First-principles data

Crystal, Space group, System, Method, Remark, Result
BiRuO3, R3c, +0.8% biaxial strain in the (0001) plane, LDA, -, atomic volume 11.7 Å³ per atom
Co3Al4, C2/m, -, PBEsol, -, N(E) within ~0.2 eV of E_F 0.889 states/eV per atom
Au3Br2I, "I4/mmm, no. 139", -, MACE-MPA-0 (machine-learned potential), doubtful: it relaxed to a cell whose proportions differ from the given one's by over 8%; without LO-TO splitting, highest phonon wavenumber at q = 0 (without LO–TO splitting) 133 cm-1
niobium carbide (NbC2), "P6/mmm, no. 191", -, PBEsol, -, atomic volume 8.7 Å³ per atom